Calculated properties

Calculations on SrLaOs2N4 [P4/mmm, #123] with DFT (r2SCAN) yield a resistivity at 300 K of a square wire 8 nm wide in r2SCAN of 10.8 μΩ cm.

With DFT (r2SCAN), we obtain for Mg2CdIn [P4/mmm] a resistivity at 300 K of a square wire 8 nm wide in r2SCAN of 14.6 μΩ cm.